Task: estimate the r2SCAN+rVV10 result for the reaction SiH2(g) + CH3* → CH2(SiH3)* (insertion in a surface bond) at a surface Si atom on otherwise H-covered 4H-SiC(0001) (a neighbouring Si bears H, 0.98 nm² cell).
Answer: d(Si–C) at the TS (bond formed) 2.29 Å, d(Si–H) at the TS (bond formed) 1.52 Å, d(C–H) at the TS (bond cleaved) 1.58 Å and lower bound on ν‡ (imaginary mode, absolute value) 1192 cm⁻¹